DFT results

Boltzmann equation in PET-OMat (on a structure that the potential relaxed and DFT didn't) gives BaGeB2O6 (space group R-3) (temperature: 300) an average phonon thermal conductivity at room temperature from Boltzmann transport with an ML potential of 4.70 W/m-K, a κL along the highest-κL direction (BTE, MLIP, 300 K) of 5.20 W/m-K, a lowest directional lattice thermal conductivity at room temperature from the Boltzmann transport equation with a machine-learning interatomic potential of 3.60 W/m-K, an anisotropy factor κ_lat(max)/κ_lat(min) at room temperature from the BTE with MLIP force constants of 1.42, a mean phonon thermal conductivity κph at room temperature for isotopically pure material (Boltzmann transport, machine-learned force field) of 4.70 W/m-K and a mean relative phonon linewidth at room temperature (BTE, machine-learning potential) of 2.0 %.